Calculated properties

We ran LAK on r2SCAN geometries on a Zn atom (bonded to 4 O; 3.00 Å from the defect) at interstitial H (charge -1; as H on metal; nearest metals Zn at 1.7 Å, Zn at 1.7 Å, In at 2.7 Å, In at 3.0 Å and Zn at 3.0 Å) in a-InZnO (In:Zn = 1:5) (remark: such values missed their lab check; a learned potential made the glass; usually not the lowest form at this charge) and found that its ⁶⁷Zn C_Q is 17.6 MHz.

We ran r2SCAN with semicore states on a Zn atom (bonded to 4 O at 1.92 to 2.00 Å) in amorphous-phase InGaZnO4 (quenched, defect-free, sample ID 1) (remark: such values missed their lab check; a learned potential made the glass) and found that its ⁶⁷Zn C_Q is 32.1 MHz.

When a Zn atom (bonded to 4 O at 1.94 to 2.03 Å) (the higher in coupling of 2 such) in amorphous In-Zn oxide (In:Zn = 1:3) (defect-free, quenched sample 1) is calculated with HSE06 on r2SCAN geometries (remark: such values missed their lab check; a learned potential made the glass), the ⁶⁷Zn C_Q is 20.4 MHz.

When a Zn atom (bonded to 4 O at 1.94 to 2.10 Å) in amorphous In-Ga-Zn oxide (In:Ga:Zn = 2:2:1) (defect-free, quenched sample 1) is calculated with r2SCAN with semicore states (remark: such values missed their lab check; a learned potential made the glass; the sign means little, as η is near 1), the ⁶⁷Zn C_Q is -12.6 MHz.

We ran HSE06 on r2SCAN geometries on a Zn atom (bonded to 4 O; to 5 O without the defect; 2.73 Å from the defect) at interstitial H (charge -1; as a hydroxyl; nearest metals Zn at 2.3 Å, Ga at 2.3 Å, Zn at 2.6 Å, Zn at 2.7 Å and In at 2.7 Å) in amorphous multicomponent oxide with In, Ga and Zn cations in a mole ratio of 4:2:3 (remark: such values missed their lab check; a learned potential made the glass; metals trap two of the electrons, and in HSE06 such forms are almost never as stable as charge +1) and found that its ⁶⁷Zn C_Q is 35.3 MHz.

When a Zn atom (bonded to 4 O; 3.86 Å from the defect) at an O vacancy holding one H (charge +1; as H on metal; the missing O was bonded to 3 In and 1 Ga; nearest metals Ga at 1.8 Å, In at 2.4 Å, In at 2.5 Å, In at 2.5 Å and Ga at 3.6 Å) in amorphous multicomponent oxide with In, Ga and Zn cations in a mole ratio of 2:1:2 is calculated with HSE06 on r2SCAN geometries (remark: such values missed their lab check; a learned potential made the glass), the ⁶⁷Zn C_Q is 18.7 MHz.

We ran LAK on r2SCAN geometries on a Zn atom (bonded to 5 O; to 4 O without the defect; 2.17 Å from the defect) at an O vacancy (charge +2; the missing O was bonded to 1 Ga and 3 Zn; nearest metals Ga at 2.1 Å, Zn at 2.2 Å, Zn at 2.2 Å, Zn at 2.2 Å and Ga at 3.0 Å) in a-GaZnO (Ga:Zn = 1:1) (remark: such values missed their lab check; a learned potential made the glass; includes a lasting rearrangement of the glass) and found that its ⁶⁷Zn C_Q is 29.1 MHz.

When a Zn atom (bonded to 4 O; 3.43 Å from the defect) at an O vacancy holding one H (charge +1; as H on metal; the missing O was bonded to 1 Ga and 3 Zn; nearest metals Zn at 1.8 Å, Zn at 1.9 Å, Zn at 2.3 Å, Ga at 2.8 Å and Zn at 3.3 Å) in amorphous multicomponent oxide with In, Ga and Zn cations in a mole ratio of 1:3:6 is calculated with r2SCAN (remark: such values missed their lab check; a learned potential made the glass), the ⁶⁷Zn C_Q is 48.0 MHz and the quadrupole asymmetry parameter η is 0.47.

We ran HSE06 on r2SCAN geometries on a Zn atom (bonded to 4 O; 2.92 Å from the defect) at an O vacancy (charge +2; the missing O was bonded to 1 Ga and 3 Zn; nearest metals Zn at 2.2 Å, Zn at 2.4 Å, Ga at 2.7 Å, Zn at 2.9 Å and In at 3.5 Å) in amorphous In-Ga-Zn oxide (In:Ga:Zn = 1:2:1) (remark: such values missed their lab check; a learned potential made the glass; the sign means little, as η is near 1) and found that its ⁶⁷Zn C_Q is 33.1 MHz.

We ran LAK on r2SCAN geometries on a Zn atom (neighbours O at 1.91, 1.96, 1.96 and 2.15 Å; nearest metal Zn at 2.87 Å; 2.56 Å from the defect) at interstitial H (charge +1; as a hydroxyl; nearest metals Zn at 2.5 Å, Zn at 2.5 Å, Zn at 2.6 Å, Zn at 2.7 Å and Ga at 3.2 Å) in amorphous multicomponent oxide with In, Ga and Zn cations in a mole ratio of 1:1:4 (remark: such values missed their lab check; a learned potential made the glass) and found that its ⁶⁷Zn C_Q is -21.9 MHz and its quadrupole asymmetry parameter η is 0.87.

We ran HSE06 on r2SCAN geometries on a Zn atom (neighbours O at 1.93, 1.96, 2.00 and 2.02 Å; nearest metal Zn at 2.92 Å; 3.73 Å from the defect) at interstitial H (charge +1; as a hydroxyl; nearest metals Zn at 2.2 Å, Zn at 2.4 Å, Zn at 2.5 Å, Ga at 2.5 Å and In at 2.7 Å) in amorphous multicomponent oxide with In, Ga and Zn cations in a mole ratio of 1:1:2 (remark: such values missed their lab check; a learned potential made the glass) and found that its ⁶⁷Zn C_Q is -19.9 MHz and its quadrupole asymmetry parameter η is 0.83.

We ran r2SCAN on a Zn atom (bonded to 4 O; 3.61 Å from the defect) at interstitial H (charge -1; as H on metal; nearest metals Zn at 1.7 Å, In at 2.0 Å, Ga at 2.9 Å, Zn at 2.9 Å and Zn at 3.2 Å) in amorphous In-Ga-Zn oxide (In:Ga:Zn = 3:1:2) (remark: such values missed their lab check; a learned potential made the glass; usually not the lowest form at this charge) and found that its ⁶⁷Zn C_Q is -25.5 MHz and its quadrupole asymmetry parameter η is 0.55.